Simulation summary

Calculations on NaPuSnCl6 (space group P-31c, #163) with r2SCAN+U yield an E_hull of 44 meV per atom and a theoretical density of 3.79 g/cm3.